Formula & Symmetry & System & Method & Remark & Result \\
\hline
calcium stannate (CaSnO3) & #63 & -1% uniaxial deformation along [100] & HSE06 & - & theoretical minimum direct band gap 4.435 eV \\
Mg5Te6Zn & #162 & - & PBEsol+D3(BJ) & - & volume 25 Å^3/atom \\
LaZr2Ga2 & I4/mmm & - & PET-OMat-S (machine-learned potential) & - & volume 24 Å^3/atom \\
GeK4Se2SnTe2 & #6 & - & r²SCAN & without LO-TO splitting & top zone-centre optical mode 251 cm^-1 \\
IrMoTa2 & #123 & lattice fixed to that of Ta2MoCo & PBEsol & - & density of states N(E) averaged over approximately EF ± 0.2 eV 0.594 states/eV per atom; mean Fermi speed 4.967 10⁵ m/s \\
MoN2Zn & #186 & biaxial ε∥ = +2%, (10-10) plane & HSE06 & - & volume 11 Å^3/atom \\
C2Lu4SbSn & #187 & lattice fixed to that of Sc4SnC2Sb & PBEsol & - & lowest optical-branch frequency at the BZ center (negative for an imaginary mode) 50.15 cm^-1 \\
AgAt6Au2Li3 & #157 & - & PBEsol & doubtful: the gap is so narrow that the bands may be inverted & hole effective mass (harmonic mean over directions) 0.112 m0 \\